DFT results

monoclinic ordered Hf0.8Zr0.2S2 (C2/m), two-dimensional crystal, 1 layer by MACE-MPA-0+D3(BJ) (machine-learned potential) → energy of cleavage 0.40 J/m²
trigonal BiBr3 (P-31m), two-dimensional crystal, 2 layers by PBE+D3(BJ) → energy of cleavage 0.18 J/m²
rhombohedral Bi2S3 (R-3m), two-dimensional crystal, 2 layers by PBE+D3 → energy of cleavage 0.37 J/m²
monoclinic SnNbS4 (C2/m), two-dimensional crystal, 2 layers by PBE+D3(BJ) → energy of cleavage 0.44 J/m²